Simulation summary

[PBEsol] Cu3NbSeTe3 [R3m]: frequency of the lowest Γ-point optical mode (negative values denote imaginary frequencies) = 59.13 cm^-1, mean electronic dielectric constant ε∞ = 9.953, isotropically averaged refractive index n(λ → ∞) = 3.155